r²SCAN+rVV10 run on bare TiSi2 (001) substrate (C54 phase), surface Ti atom (bonded to 8 Si, and to F of the adsorbate; 0.1 Å above the adsorbate-free surface's top heavy atom; one of 3 alike) beside reacted ClF3 (split into Cl (on Ti) and 3 × F (on Ti)), at a coverage of 0.64/nm² (remark: the thin slab distorts; the surface is metastable, as it has a lower form; other products may be lower) finished: minimum Ti–Si bond length = 2.61 Å, length of the longest titanium–silicon bond = 2.89 Å, surface–adsorbate Ti–F bond length = 1.79 Å